Formula	Case	Theory	Remark	Result
amorphous SiO2 slab bearing 4.1 OH per square nanometer of surface	band of the Si-O stretch of O bonded to C and Si (mixed with the C-C stretch of CH3 bonded to C; one mode per cell) at the reacting site after the step O-H* + SiMe3(OEt) → O-SiMe2(OEt)* + CH4, 1.5 nm² cell	PBEsol	such values missed their lab check in r2SCAN+rVV10; one small patch, and a learned potential made the glass; the product may have lower forms	harmonic frequency 919 cm⁻¹
otherwise H-covered Si(110)	band of the bend of SiH bonded to Ge and two Si (2 modes per cell) beside the reacting site before the step SiHCl3(g) → SiHCl2* + Cl* (at two bonded surface atoms (bare Ge and bare Ge)), 1.3 nm² cell	PBEsol	-	intensity-weighted mean harmonic frequency 581 cm⁻¹
amorphous InGaZnO4 with 6.9 OH per nm²	band of the bend of OH bonded to Ga (the lower in wavenumber of 2 such; one mode per cell) at the reacting site before the step O-H* + SiMe3(NMe2) → O-SiMe3* + HNMe2, 1.2 nm² cell	r2SCAN+rVV10	such values missed their lab check in r2SCAN+rVV10; one small patch, and a learned potential made the glass	harmonic frequency 826 cm⁻¹
amorphous HfO2 slab bearing 6.7 OH per square nanometer of surface	band of the O-H stretch of OH bonded to Hf and Mo (one mode per cell) at the reacting site after the step O-H* + MoO2Cl2 → O-MoO2Cl* + HCl, 1.2 nm² cell	r2SCAN+rVV10	such values missed their lab check in r2SCAN+rVV10; one small patch, and a learned potential made the glass; the product may have lower forms	harmonic frequency 3718 cm⁻¹; Morse-estimated fundamental ν_01 3525 cm⁻¹; harmonic frequency with H replaced by D 2706 cm⁻¹
β-Si3N4(0001) (NH2: 6.0 nm⁻², NH: 6.0 nm⁻²)	band of the C-C stretch of CH3 bonded to C (the 3rd highest in wavenumber of 3 such; 2 modes per cell) at the reacting site after the step N-H* + Mo(NtBu)2(NMe2)2 → N-Mo(NtBu)2(NMe2)* + HNMe2, 1.5 nm² cell	rev-vdW-DF2	such values missed their lab check in r2SCAN+rVV10; the product may have lower forms	intensity-weighted mean harmonic frequency 792 cm⁻¹